| Crystal | System | Method | Remark | Enthalpy change from the free reactants at 298 K [kJ/mol] |
|---|---|---|---|---|
| the reactant complex of the gas-phase reaction HfCpCl3 + SiF(OH)(OSiH3)2 → Hf(OSiF(OSiH3)2)Cl3 + CpH | singlet; second reactant: a molecular model of a silanol beside a fluoride; surface modeled: silica | PBE0-D3(BJ)//ωB97X-D3(BJ) | not checked against measurements | -53.3 |
| intermediate in the oxidative addition reaction Pt(CH₃)₂ + SiH₂Cl₂ → Pt(SiH₂Cl)(CH₃)₂Cl in the gas phase | singlet, with both the old and the new bonds | PBE0-D3(BJ)//ωB97X-D3(BJ) | not checked against measurements | -109.7 |
| the product complex of the gas-phase ligand exchange Zn(C2H5)2 + AlI3 → Zn(C2H5)I + Al(C2H5)I2 | singlet | r²SCAN-D4//ωB97X-D3(BJ) | not checked against measurements | -142.8 |
| reactant complex (RC) of the protolysis NbCl₅(g) + HCOOH(g) → Nb(HCOO)Cl₄(g) + HCl(g) | singlet | r²SCAN-D4//ωB97X-D3(BJ) | not checked against measurements | -76.7 |